formula; symmetry; method; static dielectric constant
CaMgSe2; Cmcm; PBEsol; 23.6